Simulation summary

According to DFT-r2SCAN, SrRh₃Sn₂ [P6/mmm] (remark: metallic, and in good metals electrons carry most of the heat) has a Pugh's ductility index (B/G) of 1.84, a longitudinal sound velocity of 4.91 km/s, a v_t of 2.76 km/s, a mean sound velocity v_m of 3.07 km/s, a Debye temp. of 335 K and a minimum lattice thermal conductivity of 0.78 W m⁻¹ K⁻¹.